DFT results

Sb$_2$Si$_3$O$_9$ in P6$_3$/m; DD-RSH-CAM with spin-orbit coupling; computed bandgap difference (lowest direct − fundamental, DD-RSH-CAM) 0.28 eV
Zn$_5$SeS$_4$ in I$\bar{4}$; DD-RSH-CAM with spin-orbit coupling; computed bandgap difference (lowest direct − fundamental, DD-RSH-CAM) 0.00 eV
Ba3Al3N5 in P-1; DD-RSH-CAM with spin-orbit coupling; computed bandgap difference (lowest direct − fundamental, DD-RSH-CAM) 0.14 eV
GeSi$_2$O$_6$ in C2/c; DD-RSH-CAM with spin-orbit coupling; computed bandgap difference (lowest direct − fundamental, DD-RSH-CAM) 0.16 eV